First-principles data

| formula | symmetry | method | lowest zone-center optical phonon frequency (negative if imaginary) [cm-1] |
|---|---|---|---|
| hexagonal ZrPo | P6_3/mmc, no. 194 | PBEsol | 79.04 |